Calculated properties

When monoclinic KO₃I in P2₁/m is calculated with DFT-PBEsol, the mean distance from the I site to its 3 nearest neighbours is 1.826 Å.
When monoclinic C₆H₁₈I₂N₂Pd in C2/m is calculated with r²SCAN+rVV10 (remark: doubtful), the mean distance from the I site to its 3 nearest neighbours is 2.725 Å.